Relaxed structures from a DFT study of the aqueous half-reaction [TeOF5(OH)]²⁻ + 2 H⁺ + 2 e⁻ ⇌ [TeF5(OH)]²⁻ + H2O

They can include metastable forms and fragments. Learned potentials proposed many of the starting structures.

A dissolved species (5 F, 1 H, 1 O and 1 Te atoms, charge -2, singlet), relaxed in B3LYP-D4 in a continuum of water:
8
pbc="F F F"
Te -0.08 0.316 0.222
F -0.855 2.448 0.793
F -0.657 0.995 -1.592
F 0.72 -1.102 1.748
F -2.026 -0.462 0.356
F 1.821 1.055 -0.305
O 0.359 -1.292 -0.918
H 0.719 -1.958 -0.304

A dissolved species with 12 outer waters (5 F, 25 H, 13 O and 1 Te atoms, charge -2, singlet), relaxed in B3LYP-D4 in a continuum of water:
44
pbc="F F F"
Te -0.46 0.844 -0.179
F -2.228 2.285 1.258
F -2.244 0.14 -0.827
F 1.601 1.189 0.441
F -0.651 -0.373 1.482
F -0.201 1.749 -2.064
O 0.314 -0.694 -1.087
H 0.047 -1.603 -0.714
O 3.502 2.371 -1.158
H 3.098 2.203 -2.038
H 2.854 1.978 -0.538
O -2.552 4.09 -0.624
H -2.447 3.432 0.111
H -3.004 4.844 -0.22
O 1.776 -3.214 1.588
H 2.423 -3.926 1.473
H 2.288 -2.373 1.447
O -0.239 -3.104 -0.253
H 0.489 -3.228 0.407
H -1.057 -3.033 0.293
O 2.405 -0.968 -2.786
H 1.635 -0.879 -2.169
H 2.164 -1.677 -3.402
O -2.301 -2.556 1.519
H -3.182 -2.233 1.215
H -1.778 -1.739 1.642
O -4.727 -1.478 0.722
H -5.47 -1.867 1.207
H -4.651 -0.552 1.07
O -4.462 1.052 1.72
H -5.15 1.646 1.385
H -3.601 1.522 1.53
O 3.166 -0.913 1.188
H 3.701 -1.082 0.376
H 2.577 -0.166 0.944
O -0.474 2.857 3.127
H -1.167 2.668 2.442
H -0.844 3.57 3.665
O 4.567 -1.4 -1.156
H 4.82 -2.334 -1.206
H 3.818 -1.304 -1.795
O 2.108 1.707 -3.526
H 1.241 1.804 -3.079
H 2.293 0.747 -3.433
